Simulation summary

compound, space group, method, result
Sn7As18, R-3m, r2SCAN+rVV10, elastic shear modulus 23 GPa; modulus of elasticity 57 GPa
Mg4Al6O12Te, I-43m, HSEsol, computed bandgap 4.4 eV